First-principles data

Crystal & System & Method & Remark & Result \\
\hline
the aqueous cleavage of the Si-O bond of Si(OH)3-OSi(OH)3 (a cluster model of SiO2) by H3PO4 & 3 further explicit waters, etchant at 1 mol/L, a second alternative to the lowest path found, associative path & LC-ωPBE-D3(BJ)/SMD//B3LYP-D4 & this method missed its lab check & Gibbs energy barrier at 25 °C (largest rise from the reactants or any minimum reached first) 73.6 kJ/mol \\
H$_{3}$PO$_{4}$-assisted hydrolysis of the Si–N bond in the silicon nitride cluster model Si(NH$_{2}$)$_{2}$F-NHSiH$_{3}$ in aqueous solution & 3 further explicit waters, etchant at 1 mol/L, an alternative to the lowest path found, associative path & LC-ωPBE-D3(BJ)/SMD//B3LYP-D4 & this method missed its lab check; ωB97M-V's Si-N barriers are far below those from measured etch rates & Gibbs energy barrier at 25 °C (largest rise from the reactants or any minimum reached first) 99.9 kJ/mol \\
aqueous cleavage of the Si-N bond of Si(NH2)2-NH in the ring Si(NH2)2NH(SiH2NH) (a cluster model of silicon nitride) by F⁻ & 3 further explicit waters, etchant at 1 mol/L, associative path & LC-ωPBE-D3(BJ)/SMD//B3LYP-D4 & this method missed its lab check; ωB97M-V's Si-N barriers are far below those from measured etch rates & Gibbs energy barrier at 25 °C (largest rise from the reactants or any minimum reached first) 60.2 kJ/mol; log10 of the Eyring rate per bond in s⁻¹ (25 °C, 1 mol/L of etchant) 2.2 \\
the aqueous cleavage of the Ge-O bond of GeCl3-OGeH3 (a cluster model of GeO2) by HCl & 3 further explicit waters, etchant at 1 mol/L, its parts already together, an alternative to the lowest path found, associative path & LC-ωPBE-D3(BJ)/SMD//B3LYP-D4 & this method missed its lab check & Gibbs energy barrier at 25 °C (largest rise from the reactants or any minimum reached first) 60.9 kJ/mol \\
aqueous cleavage of the Ge-N bond of Ge(OH)3-NHGeH3 (a cluster model of germanium oxynitride) by acid hydrolysis with H3O⁺ & 3 further explicit waters, etchant at 1 mol/L, associative path & ωB97M-V/C-PCM//B3LYP-D4 & this method missed its lab check & Gibbs energy barrier at 25 °C (largest rise from the reactants or any minimum reached first) 54.5 kJ/mol; log10 of the Eyring rate per bond in s⁻¹ (25 °C, 1 mol/L of etchant) 3.3 \\
the aqueous cleavage of the Sn-O bond of Sn(OH)3-OSn(OH)3 (a cluster model of SnO2) by water & no further explicit waters, etchant at 1 mol/L, hydrolysis & r2SCAN-D4/SMD//B3LYP-D4 & this method missed its lab check; the metal has fewer neighbors than in many solids, so may react far more easily than its film; the metal may hold too few waters; ωB97M-V's barriers on metals are below measured ones; forms with a further bridge, which can be much lower, were left out & Gibbs energy barrier at 25 °C (largest rise from the reactants or any minimum reached first) 37.2 kJ/mol; log10 of the Eyring rate per bond in s⁻¹ (25 °C, in pure water) 6.3 \\
Si nitride Si-N bond cleavage by HF + H$_{3}$O⁺ (Si(NHSiH$_{3}$)$_{2}$(NH$_{2}$)-NH$_{2}$ cluster, water as solvent) & 3 further explicit waters, etchant at 1 mol/L, its parts already together, an alternative to the lowest path found, associative path & r2SCAN-D4/SMD//B3LYP-D4 & this method missed its lab check; ωB97M-V's Si-N barriers are far below those from measured etch rates & Gibbs energy barrier at 25 °C (largest rise from the reactants or any minimum reached first) 44.5 kJ/mol \\
aqueous cleavage of the Si-N bond of Si(SiH3)(NH2)2-NHSiH3 (a cluster model of silicon-rich nitride) by HF with H3O⁺ & 3 further explicit waters, etchant at 1 mol/L, its parts already together, an alternative to the lowest path found, associative path & ωB97M-V/C-PCM//B3LYP-D4 & this method missed its lab check; ωB97M-V's Si-N barriers are far below those from measured etch rates & Gibbs energy barrier at 25 °C (largest rise from the reactants or any minimum reached first) 42.3 kJ/mol \\
aqueous Al(OH)$_{2}$(H$_{2}$O)-NHAl(OH)$_{2}$(H$_{2}$O) + HF + H$_{3}$O⁺ reaction (Al–N cleavage, AlN cluster model) & 3 further explicit waters, etchant at 1 mol/L, its parts already together, a path on which the metal first binds the new group & ωB97M-V/C-PCM//B3LYP-D4 & this method missed its lab check; the metal has fewer neighbors than in many solids, so may react far more easily than its film; the metal may hold too few waters; ωB97M-V's barriers on metals are below measured ones; forms with a further bridge, which can be much lower, were left out & Gibbs energy barrier at 25 °C (largest rise from the reactants or any minimum reached first) 78.3 kJ/mol; log10 of the Eyring rate per bond in s⁻¹ (25 °C, 1 mol/L of preassociated etchant) -0.9 \\
H$_{2}$SO$_{4}$-promoted aqueous-phase hydrolysis of the Si-O linkage in the Si(OSiH$_{3}$)$_{2}$F-OSiH$_{3}$ cluster representing SiO$_{2}$ & 3 further explicit waters, etchant at 1 mol/L, its parts already together, an alternative to the lowest path found, associative path & LC-ωPBE-D3(BJ)/SMD//B3LYP-D4 & this method missed its lab check & Gibbs energy barrier at 25 °C (largest rise from the reactants or any minimum reached first) 71.9 kJ/mol \\
hydrolytic cleavage of the silicon–oxygen bond of the SiO$_{2}$ model compound Si(OH)$_{3}$-OSi(OH)$_{3}$ by H2O in an aqueous medium & no further explicit waters, etchant at 1 mol/L, associative path & ωB97M-V/C-PCM//B3LYP-D4 & this method missed its lab check & Gibbs energy barrier at 25 °C (largest rise from the reactants or any minimum reached first) 138.5 kJ/mol; log10 of the Eyring rate per bond in s⁻¹ (25 °C, in pure water) -11.5 \\
hydrolytic cleavage of the Si–Cl bond in SiCl$_{3}$-Cl in liquid water & 3 further explicit waters, in pure water, an alternative to the lowest path found, associative path & LC-ωPBE-D3(BJ)/SMD//B3LYP-D4 & this method missed its lab check & Gibbs energy barrier at 25 °C (largest rise from the reactants or any minimum reached first) 51.0 kJ/mol \\